crystal & space group & theory & remark & formation energy referenced to the I4/mmm phases of ScNb₈ and ScTa₈ [meV/atom] \\
\hline
ScTa₃Nb₅ & Imm2 & LDA & doubtful: it includes the strain energy of another functional's geometry & 0.736 \\